DFT results

At the PET-MAD-S 1.6+D3(BJ) (machine-learned potential) level, ordered InP$_{0.25}$As$_{0.5}$Sb$_{0.25}$ (Cm) shows a min. optical phonon freq. at Γ (imag. as negative) of 40.22 1/cm.
At the AM05 level, CuAlTe2 (P3m1) (-3% biaxial strain in the (0001) plane, other dimensions held) shows a min. optical phonon freq. at Γ (imag. as negative) of 28.51 1/cm.
At the SevenNet-0 (machine-learned potential) level, IrCoRu$_2$Si$_8$ (R$\bar{3}$m) shows a min. optical phonon freq. at Γ (imag. as negative) of 33.19 1/cm.
At the GGA-PBE level, MoCo (P4/mmm) shows a min. optical phonon freq. at Γ (imag. as negative) of 172.1 1/cm.